Calculated properties

[ωB97M-V//r2SCAN+rVV10] HexSH adsorbed on amorphous SiO2 with 4.1 Si-CH3 per nm², associative (non-dissociative) adsorption at 0.69 nm⁻² (remark: not checked against measurements; one small patch, and a learned potential made the glass): Ead (negative values indicate attraction to the surface) = -0.74 eV